Computed values

At the HSE06 level, the (100) surface of tetragonal TaNb₂CrN₂ (No. 129) (7.6 Å thick film) (remark: doubtful) shows a magnetic moment of 0.20 μB per atom. According to PBEsol, cubic LiAg₃ZrSe₄ (No. 215) has an electron effective mass of 0.25 electron masses. At the PBEsol level, the (100) surface of tetragonal SrZn₂AlSi (No. 107) (6.4 Å thick film) (remark: doubtful) shows a density of states within about 0.2 eV of the Fermi level of 0.460 states/eV per atom. At the r2SCAN level, a substitutional Co impurity at the Fe site in tetragonal YFeC (No. 131) (1 out of 8) (remark: doubtful) shows a density of states within about 0.4 eV of the Fermi level of 0.485 states/eV per atom, a spin polarisation near the Fermi level of -34.60 %, a net spin moment of the cell of 11.6 μB and a largest spin moment on one atom of 2.427 μB.